polar orthorhombic (space group No. 29) ZrO$_2$ with Sr on 3.12% of cation sites, compensating V_O on 1.56% and uncompensated V_O on 3.12% of O sites, zero stress, single Zr$_{31}$SrO$_{61}$ SQS, single domain, axis 1 ∥ long axis, axis 3 ∥ P (fluorite reference); DFT (PBEsol) (remark: not checked against measurements); elastic modulus C11 334 GPa; elastic modulus C22 340 GPa; elastic modulus C33 331 GPa; elastic modulus C23 118 GPa; elastic modulus C13 112 GPa; elastic modulus C12 137 GPa
Ge,Ce-codoped polar orthorhombic Hf$_{0.5}$Zr$_{0.5}$O$_2$ (Pca2₁) with 3.12% Ge and 3.12% Ce on the cation sites, zero stress, single Hf$_{15}$Zr$_{15}$GeCeO$_{64}$ SQS, single domain, axis 1 ∥ long axis, axis 3 ∥ P (fluorite reference); DFT-LDA (remark: not checked against measurements); elastic modulus C11 388 GPa; elastic modulus C22 396 GPa; elastic modulus C33 384 GPa; elastic modulus C23 138 GPa; elastic modulus C13 127 GPa; elastic modulus C12 159 GPa
wurtzite-type GaN with iron substituted on 4.17% of the cation sites, zero stress, one Ga$_{46}$Fe$_2$N$_{48}$ special quasirandom structure (SQS), single-domain; r2SCAN+rVV10 (remark: not checked against measurements); elastic modulus C11 358 GPa; elastic modulus C12 137 GPa; elastic modulus C13 101 GPa; elastic modulus C33 396 GPa; elastic modulus C44 94 GPa
Y- and H-doped o-HfO$_2$ (Pca2₁), Y on 3.12% of cation sites and H on 1.56% of anion sites, zero stress, single Hf$_{31}$YO$_{63}$H SQS, single domain, axis 1 ∥ long axis, axis 3 ∥ P (fluorite reference); r2SCAN+rVV10 (remark: not checked against measurements); elastic modulus C11 403 GPa; elastic modulus C22 412 GPa; elastic modulus C33 401 GPa; elastic modulus C23 133 GPa; elastic modulus C13 119 GPa; elastic modulus C12 156 GPa